Formula, Symmetry, Functional, Shear modulus [GPa], Young's modulus [GPa]
caesium manganese chloride, R-3m, r2SCAN+U+rVV10, 14, 35
NbRh, Pmma, r2SCAN, 71, 192
CeIrSi2, Cmcm, r2SCAN, 55, 144
CdZnGe2Sb4, I-4, r2SCAN, 27, 68